Computed values

CaBrCl (calcium bromide chloride) (Pca2₁, no. 29) by r²SCAN+rVV10 → calculated smallest direct band-gap energy Eg,dir 5.32 eV
HgSO₄ (mercuric sulfate) (Pmn2₁, no. 31) by PBEsol → E_f -1.10 eV atom⁻¹ [measured: formation enthalpy -707.5 kJ/mol, or -1.222 eV/atom (298 K)]
Ti₃Rb₂O₇ (R3̄m, no. 166) by PBEsol → density ρ 3.52 g/cm³
ScCuBe4 (P6222) by r2SCAN → atomic volume 11.0 Å3/atom
Mg₅CaSb₄ (I4̄m2, no. 119) by HSE06 → calculated smallest direct band-gap energy Eg,dir 1.39 eV
BaIn2P2 (Imm2), temperature: 300 by Boltzmann equation in PET-MAD, on a structure that the potential relaxed and DFT didn't → wave-like tunneling fraction of κL at 300 K from the Boltzmann transport equation with a machine learning potential 1 %, relative contribution of four-phonon processes to the scattering of heat-carrying modes at 300 K, from the Boltzmann transport equation with a machine-learned potential 7 %, κ-weighted median phonon MFP (MLIP, BTE, 300 K) 78.3 nm
AlSrSiN₃ (Cc, no. 9) by r2SCAN → density ρ 4.18 g/cm³, formation energy ΔEcp relative to the most competing phases 5 meV atom⁻¹, cohesive energy Ec 5.54 eV atom⁻¹ [measured: AlSrSiN3 (orthorhombic, Cmc21): density 4.145 g/cm³ (calculated from X-ray cell)]
La₄CH₂Br₂ (R3̄m, no. 166) by r2SCAN → atomic volume 22.7 Å3/atom
CuMg₂ (Pnma, no. 62) by r²SCAN+rVV10 → calculated band gap Eg 0.00 eV [measured: CuMg2 (Fddd): band gap 0 eV (metallic, no gap)]
Al₂LiKSb₂ (P3m1, no. 156) by r2SCAN → atomic volume 27.8 Å3/atom
Pd₂Rh₄Nb₃B₆ (P1, no. 1) by r2SCAN → calculated band gap Eg 0.00 eV
Al₈Cu (I4/mmm, no. 139) by r2SCAN → signed spin polarisation of the current (majority +, minority −) 0.0 %, smallest principal value of the plasma frequency tensor 8.76 eV, max. eigenvalue of the ωp tensor 10.07 eV, electron mean free path–resistivity product λρ_0 7.0 10⁻¹⁶ Ω m², resistivity–mean free path product along the most favorable axis 6.6 10⁻¹⁶ Ω m², ρ × λ (worst-case axis) 7.9 10⁻¹⁶ Ω m²